Calculated properties

Calculations on the (11-20) surface plane of Tl2YNaCl6 (R-3, rhombohedral) (7.5 Å thick film) with DFT-PBEsol yield an electron affinity of 2.75 eV.